Computed values

Compound & Space group & Case & Theory & Remark & Result \\
\hline
Sr single atom on defective free-standing 1H-MoS$_2$ monolayer with a four-atom vacancy (1 Mo + 3 neighbouring S) cut from the upper side & - & - & rev-vdW-DF2 on r²SCAN+rVV10 geometries & the same calculation in r2SCAN+rVV10 missed its lab check & energy of the penetration transition state referenced to the adatom on the pristine sheet -0.49 eV \\
amorphous In-Ga-Zn oxide (In:Ga:Zn = 3:2:1) & - & Zn atom (bonded to 5 O; 3.50 Å from the defect) at interstitial H (charge -1; as H on metal; nearest metals Ga at 1.7 Å, Zn at 1.7 Å, Ga at 2.4 Å, In at 2.9 Å and In at 2.9 Å) & LAK on r²SCAN geometries & such values missed their lab check; a learned potential made the glass; usually not the lowest form at this charge & zinc-67 quadrupolar coupling C_Q 4.7 MHz \\
diffusion of Ti along the fcc Rh Σ5 (210)[001] symmetric tilt GB & - & - & RPBE & the same calculation in r2SCAN missed its lab check & energy barrier for migration along [001] of the pair formed by Ti on a Rh site and a Rh vacancy 1.05 eV; energy barrier for migration along [1-20] of the pair formed by Ti on a Rh site and a Rh vacancy 1.33 eV; Ti interstitial(cy) migration barrier along [001] 0.88 eV; Ti interstitial(cy) migration barrier along [1-20] 1.13 eV \\
hexagonal lanthanum(III) oxide & P-3m1 & scandium replacing lanthanum (Sc$_\text{La}$), total magnetic moment 1 μB for q = +1 and 0 μB for q = 0 & DFT-HSE06 & such values missed their lab check & effective mode energy in charge state +1, one-dimensional +1/0 configuration coordinate 22 meV; Franck–Condon energy E$_{FC}$ in final charge state 0, from the ground-state geometry of initial charge state +1 1.10 eV; S$_{HR}$ in charge state 0, from the geometry of charge state +1 37; effective mode energy in charge state 0, one-dimensional +1/0 configuration coordinate 24 meV; spectral width of the emission at T = 0 K (e⁻ capture, initial q = +1) 0.46 eV \\
low-cristobalite SiO$_2$(101) carrying 4.9 single (Q³) SiOH groups per 100 Å² & - & reaction Zr-O-H* + TiCl4 → Zr-O-TiCl3* + HCl (next cycle's ligand exchange; following O-H* + ZrCl4 → O-ZrCl3* + HCl and then O-ZrCl3* + H2O → O-ZrCl2(OH)* + HCl and then O-ZrCl2(OH)* + H2O → O-ZrCl(OH)2* + HCl and then O-ZrCl(OH)2* + H2O → O-Zr(OH)3* + HCl; the grafted Zr is bonded to one O and one OH of the surface), periodic cell with a 1.63 nm² cross section & transition-state theory on rev-vdW-DF2//r²SCAN+rVV10 & r2SCAN+rVV10 missed its lab check on barriers; other bonds change too; the products lie above the transition state & log10(r/s⁻¹) per free site from the gas at 1 Torr and 300 °C 3.3; log10(r/s⁻¹) per free site from the gas at 1 Torr and 400 °C 3.0; log10 k for the surface reaction of the adsorbed reactant (k in s⁻¹, 100 °C) -0.8; log10 k for the surface reaction of the adsorbed reactant (k in s⁻¹, 200 °C) 2.0; log10 k for the surface reaction of the adsorbed reactant (k in s⁻¹, 300 °C) 3.8; log10 k for the surface reaction of the adsorbed reactant (k in s⁻¹, 400 °C) 5.1 \\
amorphous mixed oxide of indium, gallium and zinc in the atomic proportions 1:3:6 & - & In atom (with a share of the trapped electrons; neighbours O at 2.18, 2.19, 2.22 and 2.41 Å; nearest metal Zn at 2.59 Å; 2.67 Å from the defect) at interstitial H (charge -1; as a hydroxyl; nearest metals Zn at 2.4 Å, Zn at 2.4 Å, Ga at 2.6 Å, In at 2.7 Å and Ga at 3.0 Å) & LAK ΔSCF on r²SCAN geometries & not checked against measurements; a learned potential made the glass; metals trap two of the electrons, and in HSE06 such forms are almost never as stable as charge +1; includes a lasting rearrangement of the glass; without the cell's charged background, about 0.2 eV higher per unit of positive charge & In 3d core-level binding energy shift relative to the In average in the defect-free film -0.36 eV \\
substitutional F at the O site in amorphous Ga$_2$O$_3$ & - & - & DD-PBE0 & a learned potential made the glass; not checked against measurements; a lower hop is often missed; one hop doesn't show how mobile it is & std. dev. over sites of the minimum single-hop F migration energy, charge state +1 0.65 eV \\
amorphous In-Zn-O with In:Zn = 1:1 & - & O atom (neighbours Zn at 1.90 Å (which has 4 O), Zn at 1.97 Å (4 O), Zn at 2.01 Å (4 O), In at 2.07 Å (5 O); 2.3 Å from the defect) at an O vacancy (charge +2; the missing O was bonded to 2 In and 2 Zn; nearest metals In at 2.2 Å, Zn at 2.3 Å, Zn at 2.5 Å, In at 2.7 Å and Zn at 2.9 Å) & r²SCAN with a full core hole & such values missed their lab check; a learned potential made the glass; includes a lasting rearrangement of the glass & O K-edge absorption onset shift relative to the same atom without the defect 0.42 eV; shift in the center of gravity of the O K-edge absorption relative to the same atom without the defect -0.04 eV \\
amorphous In-Ga-O with In:Ga = 1:2 & - & O atom (bonded to 1 In and 2 Ga at 1.83 to 2.05 Å), pristine, quenched model 6 & HSE06 on r²SCAN geometries & such values missed their lab check; a learned potential made the glass & oxygen-17 quadrupolar coupling C_Q 5.94 MHz \\
monoclinic HfO2 & P21/c & Y on Hf's site next to a vacancy of O, on the O site with 3 Hf neighbours at a mean 2.08 Å, net spin 0 μB at charge +1 and 1 μB at charge 0, in a metastable form at charge 0 & DD-r²SCAN & - & trap level E$_t$ − E$_v$ (+/0) 4.33 eV; trap depth E$_c$ − E$_t$ (+/0) 2.25 eV \\
Ta(NMe2)5 adsorbed on Si(111), with one Cl on each top Si atom & - & coverage 0.87 per nm², intact & r²SCAN+rVV10 & not checked against measurements; the gap nearly closes, so it's sensitive to the cell and method & electronic adsorption energy ΔE$_{ads}$, exothermic negative -0.62 eV \\
SiO$_2$ layer on the (001) surface of silicon & - & O atom (bonded to 2 Si at 1.64 Å with an angle of 145°; 5.0 Å from the defect's centre; 0.7 Å into the Si from the interface) at P on Si's site with added H (charge 0; 3.2 Å into the Si from the interface) in a stack & PBEsol ΔSCF on HSE06 geometries & atoms' shifts narrowly missed their lab check; one small model of the interface & O 1s binding energy shift with respect to the same atom without the defect 0.02 eV; ΔE$_B$^initial(O 1s) vs. the same atom without the defect 0.04 eV; final-state relaxation contribution to the O 1s BE shift vs. the same atom with no defect -0.02 eV \\
the reaction NH3* + F* → NH2* + HF* on Si-terminated HfSi(210) (axes b < c < a) & - & - & r²SCAN+rVV10//rev-vdW-DF2 & the same calculation in rev-vdW-DF2 missed its lab check & activation barrier from reactants adsorbed at infinite separation 1.93 eV \\
zincblende Zn$_{0.67}$Mg$_{0.33}$O with 4.17% Sr cation substitution & - & cell and ions relaxed to zero stress, single Zn$_{30}$Mg$_{16}$Sr$_2$O$_{48}$ SQS cell & r²SCAN+rVV10 & - & cell volume normalised by the number of cation sites 23.98 Å³ \\
monoclinic zirconium oxide & - & fluorine-fluorine pair (F$_\text{i}$–F$_\text{O}$), charge -1, spin 1/2, on the O site with 3 Zr at a mean 2.09 Å, about C1 symmetry, nucleus: Zr with 6 O at 2.03 to 2.30 Å and 1 F at 2.34 Å, 3.42 Å from the atom with the most spin & PBEsol on HSE06 geometries & hardly checked against measurements for such a metal; much of the isotropic part may be the PAW potential's error; the isotropic part is numerically unsure by about 3 MHz; the orbital term is left out, and may be large; the isotropic part lacks core polarization & isotropic hyperfine parameter a for zirconium-91 7.91 MHz \\
amorphous Ga-Zn-O with Ga:Zn = 1:5 & - & O atom (bonded to 4 Zn; 2.57 Å from the defect) at an O vacancy holding two H (charge +2; as one H on metal and a hydroxyl; the missing O was bonded to 1 Ga and 3 Zn; nearest metals Ga at 1.7 Å, Zn at 2.1 Å, Zn at 2.1 Å, Zn at 2.3 Å and Zn at 3.4 Å) & DFT-r2SCAN & such values missed their lab check; a learned potential made the glass & oxygen-17 quadrupolar coupling C_Q 2.71 MHz; quadrupolar asymmetry parameter η$_Q$ 0.59 \\
amorphous mixed oxide of indium, gallium and zinc in the atomic proportions 2:1:3 & - & Zn atom (bonded to 4 O; to 5 O without the defect; 2.37 Å from the defect) at an O vacancy (charge 0; the missing O was bonded to 2 In and 1 Zn; nearest metals In at 1.7 Å, In at 2.2 Å, Zn at 2.4 Å, In at 3.0 Å and In at 3.1 Å) & DFT-r2SCAN & such values missed their lab check; a learned potential made the glass; the sign means little, as η is near 1 & zinc-67 quadrupolar coupling C_Q 37.7 MHz; quadrupolar asymmetry parameter η$_Q$ 0.91 \\
lone W adatom on the Au-alloyed Mo(110) surface, with Au in 25% of top-layer sites & - & - & r²SCAN+rVV10 & the adatom is metastable, as it's lower once it enters or rearranges the surface; the added element's arrangement is assumed & energy change for site exchange with a surface atom -2.085 eV \\
ordered Mg$_{0.125}$Zn$_{0.875}$Se & F-43m & niobium replacing zinc (Nb$_\text{Zn}$), chemically ordered alloy, 4b site, 4 Se neighbors, mean bond length 2.47 Å & DD-RSH-CAM & less sure for a partly filled d or f shell; a charge may not be stable & trap level E$_t$ − E$_v$ (3+/2+) 0.19 eV; trap depth E$_c$ − E$_t$ (3+/2+) 3.01 eV \\
reaction IrCp(CO)2(g) + 11/4 O3(g) → Ir(s) + 3/4 CpH(g) + 5/4 CO2(g) + 2 CO(g) + 11/4 O2(g) + 1/4 H2O(g) & - & - & optB88-vdW//rev-vdW-DF2 & this method missed its lab check, putting depositions too far uphill & E$_{elec}$(products) − E$_{elec}$(reactants) -8.35 eV; Gibbs free energy of reaction at 200 °C and 1 bar partial pressure of each gas -10.64 eV; Gibbs free energy of reaction at 300 °C and 1 bar partial pressure of each gas -11.10 eV; Gibbs free energy of reaction at 400 °C and 1 bar partial pressure of each gas -11.56 eV \\
amorphous In-Zn-O with In:Zn = 1:3 & - & In atom (bonded to 5 O; to 6 O without the defect; 3.79 Å from the defect) at an O vacancy (charge 0; the missing O was bonded to 2 In and 2 Zn; nearest metals In at 1.5 Å, In at 2.0 Å, Zn at 2.5 Å, Zn at 2.9 Å and Zn at 3.0 Å) & DFT-r2SCAN & not checked against measurements; a learned potential made the glass; includes a lasting rearrangement of the glass; with the core hole its sign may differ & ΔE$_B$(In 1s, initial state) with respect to the pristine-film In average 0.19 eV; initial-state chemical shift of the In 1s XPS binding energy from the same atom's defect-free value 0.17 eV \\
ZnO:As (P63mc, [As] = 1.2×10²¹ cm⁻³, 2.78% of Zn sites) & - & supercell with periodic neutral dopants, lattice constants from r2SCAN for the undoped host, m site, no spin-orbit & HSE06 on r²SCAN geometries & this method missed its lab check; another form is close in energy, and other methods may prefer it & shift of the absorption onset to higher energy on filling the rigid bands of the undoped host with as many electrons 1.320 eV; optical effective mass of the undoped host in the rigid-band approximation at the same electron concentration 0.447 mₑ; bare plasma energy for the same number of electrons in the rigid bands of the undoped host 1.90 eV \\
orthorhombic antimony(III) selenide & - & ruthenium interstitial defect (Ru$_\text{i}$) & DFT-HSE06 & a lower state may be missing; a further charge may be stable; this method missed its lab check & highest stable charge state 3 e; lower end of the stable charge-state range -2 e \\
unsupported (110) nanosheet of 10 cation layers taken from cubic rock-salt AlN (Fm-3m) & - & 2×2 slab, coverage of 2 H$_2$O per 46 Å² on each face & r²SCAN+rVV10 & not checked against measurements & cation layer 1–2 spacing change vs. bulk (layer 1 at surface, avg. of both sides) -7.8 %; cation layer 2–3 spacing change vs. bulk (layer 1 at surface, avg. of both sides) 4.9 %; cation layer 3–4 spacing change vs. bulk (layer 1 at surface, avg. of both sides) -1.9 %; cation layer 4–5 spacing change vs. bulk (layer 1 at surface, avg. of both sides) 1.0 %; cation layer 5–6 spacing change vs. bulk (layer 1 at surface, avg. of both sides) -0.8 % \\